## orthorhombic Sc5As2S (space group Pnma)
r²SCAN+rVV10 results
shear modulus: 55 GPa
modulus of elasticity: 138 GPa

## trigonal W5CdB18 (space group P3m1)
DFT-r2SCAN results
shear modulus: 162 GPa
modulus of elasticity: 393 GPa

## LaZr2N2 (space group Immm)
DFT-r2SCAN results
shear modulus: 89 GPa
modulus of elasticity: 215 GPa

## monoclinic Nb5In (space group C2/m)
DFT-r2SCAN results
shear modulus: 51 GPa
modulus of elasticity: 139 GPa

## monoclinic KNaMg3O4 (space group Cm)
DFT-r2SCAN results
shear modulus: 39 GPa
modulus of elasticity: 101 GPa

## ZrMo2O8 (space group P-31c)
r²SCAN+rVV10 results
shear modulus: 18 GPa
modulus of elasticity: 46 GPa

## monoclinic Ca2ZnAsN (space group P2_1/m)
r²SCAN+rVV10 results
shear modulus: 43 GPa
modulus of elasticity: 106 GPa

## cubic Y3CdO (space group Pm-3m)
r²SCAN+rVV10 results
shear modulus: 62 GPa
modulus of elasticity: 150 GPa

## orthorhombic BaTm2S4 (space group Pnma)
DFT-r2SCAN results
shear modulus: 38 GPa
modulus of elasticity: 96 GPa

## HgZnS2 (space group R3m)
r²SCAN+rVV10 results
shear modulus: 21 GPa
modulus of elasticity: 57 GPa

## hexagonal Ga4TeSe3 (space group P6_3mc)
DFT-r2SCAN results
shear modulus: 14 GPa
modulus of elasticity: 35 GPa

## Ru3Al2Si4 (space group Cmcm)
DFT-r2SCAN results
shear modulus: 106 GPa
modulus of elasticity: 271 GPa